Calculated properties

| formula | symmetry | system | theory | remark | result |
|---|---|---|---|---|---|
| hexagonal WN2 | P-6m2 | -2.4% biaxial strain in the (10-10) plane | PET-OMAD-S (machine-learned potential) | - | energy relative to the unstrained cell 28.81 meV/atom; mean in-plane stress, positive in tension -20.97 GPa |
| Sc2O2S | P-3m1 | +1.5% biaxial strain in the (0001) plane | MACE-MPA-0+D3(BJ) (machine-learned potential) | - | energy relative to the unstrained cell 4.914 meV/atom; mean in-plane stress, positive in tension 3.862 GPa |
| hexagonal Zr6PtSb2 | P-62m | +3.6% biaxial strain in the (11-20) plane, other dimensions held | SevenNet-l3i5 (machine-learned potential) | - | energy relative to the unstrained cell 37.85 meV/atom; mean in-plane stress, positive in tension 6.975 GPa |
| cubic BaSiF6 | Fm-3m | +4.5% biaxial strain in the (001) plane | DFT-PBEsol | doubtful: two programs disagree under PBEsol | energy relative to the unstrained cell 25.16 meV/atom |
| columbite-type SnO2 | - | +2.4% biaxial strain in the (001) plane, other dimensions held | DFT-r2SCAN | - | energy relative to the unstrained cell 17.91 meV/atom; mean in-plane stress, positive in tension 9.518 GPa |
| CuSn4 | Ccce | -2% uniaxial strain along [010] | HISS | doubtful | energy relative to the unstrained cell 2.866 meV/atom |
| tetragonal ordered ZnS0.5Se0.5 | P-4m2 | +2.4% biaxial strain in the (001) plane | Stillinger-Weber (force field) | - | energy relative to the unstrained cell 7.679 meV/atom; mean in-plane stress, positive in tension 2.378 GPa |
| trigonal Cd2Hg4STe5 | P3m1 | +1.5% uniaxial strain along [1-100] | DFT-PBEsol | - | energy relative to the unstrained cell 0.726 meV/atom; uniaxial stress, positive in tension 0.530 GPa |
| LN-type ZnTiO3 | - | -4.5% uniaxial strain along [0001], other dimensions held | DFT-r2SCAN | - | energy relative to the unstrained cell 18.81 meV/atom; uniaxial stress, positive in tension -13.52 GPa |
| SrPdPt2O6 | Cmmm | +4.5% biaxial strain in the (100) plane | DFT-HSE06 | - | energy relative to the unstrained cell 50.95 meV/atom; mean in-plane stress, positive in tension 14.22 GPa |
| orthorhombic TaW3 | Immm | -1% biaxial strain in the (001) plane | PET-OMAD-S (machine-learned potential) | - | energy relative to the unstrained cell 4.239 meV/atom; mean in-plane stress, positive in tension -4.266 GPa |
| rhombohedral LuCoH6 | R-3m | +1.5% biaxial strain in the (0001) plane | PET-OMAD-S+D3(BJ) (machine-learned potential) | - | energy relative to the unstrained cell 3.105 meV/atom; mean in-plane stress, positive in tension 4.297 GPa |
| InGa3AlSb5 | R3m | +2% biaxial strain in the (0001) plane | DFT-r2SCAN | - | energy relative to the unstrained cell 8.117 meV/atom; mean in-plane stress, positive in tension 2.068 GPa |
| Hg2STe | P-4m2 | +1% biaxial strain in the (001) plane | r²SCAN+rVV10 | - | energy relative to the unstrained cell 0.652 meV/atom; mean in-plane stress, positive in tension 0.367 GPa |
| rhombohedral LaPdCuZn | R3m | -3.6% biaxial strain in the (11-20) plane | r²SCAN+D3(BJ)-ATM+SOC | doubtful | energy relative to the unstrained cell 21.59 meV/atom |
| rhombohedral InAlS3 | R3m | +0.75% biaxial strain in the (0001) plane | vdW-DF2 | - | energy relative to the unstrained cell 0.981 meV/atom; mean in-plane stress, positive in tension 0.827 GPa |
| tetragonal SrRhGa | P4/nmm | +0.75% biaxial strain in the (001) plane | MACE-MPA-0 (machine-learned potential) | - | energy relative to the unstrained cell 0.717 meV/atom; mean in-plane stress, positive in tension 0.613 GPa |
| orthorhombic ordered Sn0.5Si0.5O2 | Cmmm | +1% biaxial strain in the (010) plane | rigid-ion Morse (force field) | - | energy relative to the unstrained cell 4.223 meV/atom; mean in-plane stress, positive in tension 6.569 GPa |
| rhombohedral In3Al2P2As3 | R3m | +1% biaxial strain in the (0001) plane | GFN1-xTB (tight binding) | - | energy relative to the unstrained cell 1.484 meV/atom; mean in-plane stress, positive in tension 0.967 GPa |
| cubic Hf3TaO | Pm-3m | +1.5% uniaxial strain along [110] | PET-OMat-S (machine-learned potential) | - | energy relative to the unstrained cell 2.139 meV/atom; uniaxial stress, positive in tension 2.655 GPa |
| Ca2NI | P63/mmc | +3% biaxial strain in the (10-10) plane | DFT-PBEsol | - | energy relative to the unstrained cell 13.35 meV/atom; mean in-plane stress, positive in tension 3.070 GPa |
| GaAl5PAs5 | P3m1 | +2.4% biaxial strain in the (0001) plane, other dimensions held | PET-OMAD-S (machine-learned potential) | - | energy relative to the unstrained cell 13.43 meV/atom; mean in-plane stress, positive in tension 3.761 GPa |
| rocksalt GaN | Fm-3m | +1.5% biaxial strain in the (110) plane | PET-OMat-S (machine-learned potential) | - | energy relative to the unstrained cell 6.349 meV/atom; mean in-plane stress, positive in tension 6.858 GPa |
| TiAg | Pmma | +2.4% biaxial strain in the (010) plane | DFT-r2SCAN | doubtful | energy relative to the unstrained cell 9.905 meV/atom |
| wolframite-type GaTaO4 | P2/c | -2.4% biaxial strain in the (001) plane | DFT-PBEsol | - | energy relative to the unstrained cell 14.72 meV/atom; mean in-plane stress, positive in tension -9.578 GPa |
| orthorhombic TeO2 | Fdd2 | +1.5% shear strain between [100] and [010] | DFT-r2SCAN | - | energy relative to the unstrained cell 1.226 meV/atom; shear stress 1.655 GPa |
| alpha-LiIO3 | - | +1.6% biaxial strain in the (0001) plane, other dimensions held | DFT-PBEsol | - | energy relative to the unstrained cell 1.985 meV/atom; mean in-plane stress, positive in tension 1.922 GPa |
| orthorhombic AgTlTe | Pnma | -0.8% biaxial strain in the (001) plane | PET-OMat-S (machine-learned potential) | - | energy relative to the unstrained cell 0.391 meV/atom; mean in-plane stress, positive in tension -0.275 GPa |
| Sr3PbSe4 | P4/mmm | +1% biaxial strain in the (001) plane, other dimensions held | r²SCAN+rVV10 | - | energy relative to the unstrained cell 2.363 meV/atom; mean in-plane stress, positive in tension 1.225 GPa |
| monoclinic ordered GeS0.5Se1.5 | Cm | -1.2% biaxial strain in the (001) plane | PBEsol+D3(BJ) | - | energy relative to the unstrained cell 2.209 meV/atom; mean in-plane stress, positive in tension -0.952 GPa |
| InSbGeTe4 | R3m | +2% biaxial strain in the (0001) plane | rVV10 | - | energy relative to the unstrained cell 4.932 meV/atom; mean in-plane stress, positive in tension 1.210 GPa |
| rhombohedral Ga5Al2As4Sb3 | R3m | -1.5% biaxial strain in the (10-10) plane, other dimensions held | DFT-PBEsol | - | energy relative to the unstrained cell 5.272 meV/atom; mean in-plane stress, positive in tension -2.334 GPa |